{"compound": "underdense amorphous InGaZnO4 of density 5.24 g/cm³", "system": "Ga atom (neighbours O at 1.96, 1.97, 2.00 and 2.01 Å; H at 1.58 Å; nearest metal Zn at 2.93 Å; 1.58 Å from the defect) at interstitial H (charge -1; as H on metal; nearest metals Ga at 1.6 Å, In at 2.7 Å, Ga at 2.7 Å, Ga at 2.9 Å and Zn at 2.9 Å)", "method": "r²SCAN ΔSCF", "remark": "not checked against measurements; a learned potential made the glass; usually not the lowest form at this charge; without the cell's charged background, about 0.2 eV higher per unit of positive charge", "Ga 2p core-level binding energy shift relative to the Ga average in the defect-free film [eV]": -0.09}